Computed values

According to GGA-PBE, ZrTi2N3 (Immm, No. 71) has a V/N of 10.5 Å^3/atom. According to GGA-PBE, In3Ga4As3Sb4 (R3m, No. 160) (+3% uniaxial strain along [0001]) has an average transverse strain of -0.563 %.